Calculated properties

| Formula | System | Theory | Remark | E_seg (best site, relative to the matching site in bulk RuAl, negative if bound) [eV] |
|---|---|---|---|---|
| Σ3 (111)[1-10] symmetric tilt grain boundary of CsCl-structured RuAl with substitutional Ti on Ru sites | solute coverage 1.62 atoms/nm² | GGA-PBEsol | not checked against measurements | -0.74 |